Computed values

| Formula | Theory | Remark | Work function of the parted electrode [eV] | Unrelaxed work of separation [J/m²] |
|---|---|---|---|---|
| Ti₃Tc on top of a-Al₂O₃ | r²SCAN | a learned potential made the glass | 3.54 | 3.69 |